compound	system	functional	remark	segregation-induced change in GB specific resistance [fΩ m²]	resistance–area product (RA) [fΩ m²]	average reflection probability R [%]	Landauer–Büttiker conductance per unit area [×10¹⁵ S/m²]
Cu at the Σ9 symmetric tilt GB in fcc Ir with boundary plane (114) and tilt axis [1$\bar{1}$0]	substituted for Ir, areal solute concentration 3.19 atoms/nm²	r2SCAN + Landauer transport	this method missed its lab check on pure metals' clean boundaries; a lower structure may exist; may not be converged	0.049	0.599	55.1	0.9202
Ti at the Σ9 (114)[1-10] symmetric tilt grain boundary in fcc Rh	substituting for Rh, 0.82 solute atoms per nm²	PBEsol + Landauer transport	the same calculation in r2SCAN missed its lab check on pure metals' clean boundaries; may not be converged	0.042	0.461	52.1	1.129